Sn3AsSe6 (space group P21/m) by r²SCAN+rVV10 => elastic constant C46 4.9 GPa
Ca3Ag2Zn4 (space group C2/m) by r²SCAN => unscreened Drude plasma energy 4.55 eV, lowest unscreened intraband plasma energy over electric-field directions 3.05 eV, position of the lowest plasmon resonance 9.81 eV, LSPR quality factor −ε′/ε″ (λ = 633 nm) 1.1, α_s (opaque sample) 27 %, visible transmittance T_vis at a film thickness of 10 nm 40 %
La2CoCuAg (space group P21/m) by r²SCAN => Co–Co nearest-neighbor distance 2.29 Å, first-neighbor distance r(Co–Cu) 2.54 Å, first-neighbor distance r(Cu–Ag) 2.66 Å, first-neighbor distance r(La–Co) 2.86 Å, first-neighbor distance r(La–Cu) 2.99 Å
AgTaO3 (space group Pnma) by r²SCAN => first-neighbor distance r(Ta–O) 1.99 Å, first-neighbor distance r(Ag–O) 2.45 Å